Calculated properties

Tl3OAt (P63/mmc), (10-10) surface, 12.4 Å film; PET-MAD-S 1.6 (machine-learned potential); specific surface energy 0.09 J m⁻²
LaYBC2 (I4mm), (100) surface, 5.6 Å film; PET-OMat-S (machine-learned potential) (remark: doubtful: the cell's symmetry or starting geometry may have kept it from a lower structure); specific surface energy 1.30 J m⁻²
In2TeSe(11-20) (No. 166), d_slab = 6.4 Å; GAM; specific surface energy 0.17 J m⁻²
CsLiCd3O4(010) (No. 8), d_slab = 7.5 Å; GGA-PBEsol; specific surface energy 0.72 J m⁻²
Ta2NbAsP2(010) (No. 38), d_slab = 10.0 Å; r²SCAN; specific surface energy 2.65 J m⁻²
Ti6CBi2(101) (No. 139), d_slab = 19.4 Å; WC (remark: doubtful: it includes the strain energy of another functional's geometry); specific surface energy 1.34 J m⁻²
MnCoPt2Ni2 (P2/m), (001) surface, 12.7 Å film; PET-OMat-S (machine-learned potential); specific surface energy 1.40 J m⁻²
HfV2WN2(110) (No. 99), d_slab = 8.7 Å; MACE-MPA-0 (machine-learned potential); specific surface energy 1.77 J m⁻²
HfZrC(11-20) (No. 156), d_slab = 4.9 Å; r²SCAN; specific surface energy 2.48 J m⁻²
ScPdSi(11-20) (No. 187), d_slab = 8.4 Å; HSE (remark: doubtful: it includes the strain energy of another functional's geometry); specific surface energy 1.76 J m⁻²
NiAg2Al4(100) (No. 107), d_slab = 5.7 Å; EAM (force field) (remark: doubtful: the cells may differ in a second way, such as a distortion that only some of them made, so their differences needn't come from the stated change); specific surface energy 1.18 J m⁻²
BeZn3Se4(11-20) (No. 160), d_slab = 3.9 Å; HISS (remark: doubtful: it includes the strain energy of another functional's geometry); specific surface energy 0.30 J m⁻²
YGaSe2(11-20) (No. 166), d_slab = 4.0 Å; WC (remark: doubtful: it includes the strain energy of another functional's geometry); specific surface energy 0.57 J m⁻²
Cu2ZnO3(100) (No. 59), d_slab = 7.8 Å; GGA-PBEsol; specific surface energy 0.85 J m⁻²
Ti2Nb2CN3(110) (No. 123), d_slab = 6.5 Å; r²SCAN; specific surface energy 1.49 J m⁻²
YSc2N3(100) (No. 11), d_slab = 5.6 Å; MACE-MPA-0 (machine-learned potential); specific surface energy 2.51 J m⁻²
Y5InTe4(001) (No. 87), d_slab = 9.1 Å; GGA-PBEsol; specific surface energy 0.57 J m⁻²
Pd3CuIn2(110) (No. 123), d_slab = 9.2 Å; PET-MAD-S 1.6 (machine-learned potential); specific surface energy 1.00 J m⁻²
Mg2Cd3Se2Te3 (I-4m2), (100) surface, 4.5 Å film; optPBE-vdW (remark: doubtful: it includes the strain energy of another functional's geometry); specific surface energy 0.35 J m⁻²
ZrCoBC(100) (No. 129), d_slab = 8.4 Å; HSE (remark: doubtful: it includes the strain energy of another functional's geometry); specific surface energy 3.02 J m⁻²
CaAlSiH(11-20) (No. 156), d_slab = 4.1 Å; r²SCAN+rVV10; specific surface energy 1.11 J m⁻²
Ti6In2O(111) (No. 225), d_slab = 9.5 Å; r²SCAN; specific surface energy 2.03 J m⁻²
HfCuSi2 (P4/nmm), (100) surface, 5.5 Å film; r²SCAN; specific surface energy 2.12 J m⁻²
zinc metatitanate(010) (No. 36), d_slab = 13.7 Å; LDA (remark: doubtful: it includes the strain energy of another functional's geometry); specific surface energy 0.66 J m⁻²
CaPb4S5(100) (No. 71), d_slab = 8.3 Å; WC (remark: doubtful: it includes the strain energy of another functional's geometry); specific surface energy 0.46 J m⁻²
Mg13Mn(110) (No. 12), d_slab = 14.2 Å; rMS-RPBEl (remark: not the ground state; doubtful: it includes the strain energy of another functional's geometry); specific surface energy 0.66 J m⁻²
Zr4GaSi(101) (No. 124), d_slab = 6.2 Å; SevenNet-0 (machine-learned potential); specific surface energy 1.69 J m⁻²
iridium pernitride(001) (No. 14), d_slab = 6.9 Å; GGA-PBEsol (remark: doubtful); specific surface energy 0.46 J m⁻²
RuRh2(11-20) (No. 164), d_slab = 5.3 Å; GGA-PBEsol; specific surface energy 3.07 J m⁻²
BaNiGe2(11-20) (No. 166), d_slab = 4.1 Å; GGA-PBEsol; specific surface energy 0.88 J m⁻²
TaW2Mo (Fm-3m), (110) surface, 6.7 Å film; r²SCAN; specific surface energy 3.37 J m⁻²
CdC4N2H4Cl2(100) (No. 12), d_slab = 11.5 Å; LDA (remark: doubtful: it includes the strain energy of another functional's geometry); specific surface energy 0.17 J m⁻²